Computed values

| Formula | Symmetry | System | Functional | Calculated Eg [eV] | experiment |
|---|---|---|---|---|---|
| InBP2 | #160 | (11-20) face, thickness t = 5.4 Å | r2SCAN+SOC | 0.26 | - |
| SiSn | P63mc | (10-10) surface, 11.1 Å film, hydrogen-capped | HSE06@PBE | 1.40 | - |
| wurtzite aluminum phosphide | - | (10-10) face, thickness t = 16.8 Å | HSE | 2.55 | bulk AlP (F-43m): band gap = 2.45 eV (300 K) |
| γ-Si2GeN4 | - | - | GGA-PBE | 3.03 | - |
| CoFe | - | thin (110)-oriented layer, thickness t ≈ 8 Å | r²SCAN | 0.00 | - |
| ordered Si1.5Ge0.5C | #44 | (100) face, thickness t = 7.8 Å | GGA-PBEsol | 0.15 | - |
| RuIr | #166 | (11-20) face, thickness t = 5.4 Å | GGA-PBE | 0.00 | - |
| ordered HfTe1.5S1.5 | #6 | two-dimensional crystal, 1L | DFT-LDA | 0.00 | - |
| NbNi3 | Pmmn | (100) surface, 4.3 Å film | DFT-LDA | 0.00 | - |
| ordered W0.5Mo0.5S0.5Te1.5 | #6 | - | DFT-LDA | 0.48 | - |
| HfZrCl8 | P2 | - | PBE0@PBE | 5.99 | - |
| zinc silicon nitride | #160 | - | GLLB-SC | 1.73 | - |
| RhPt | #123 | (110) face, thickness t = 9.6 Å | GGA-PBE | 0.00 | - |
| silica | #82 | (110) face, thickness t = 18.5 Å | GGA-PBE | 4.04 | bulk SiO2 (phase not stated): band gap = 9.0 eV (300 K) |
| InAl2As3 | #156 | (11-20) face, thickness t = 6.2 Å | HSE06@PBE | 1.10 | - |
| ordered Rb0.5K0.5Br | #123 | - | DFT-LDA | 4.17 | - |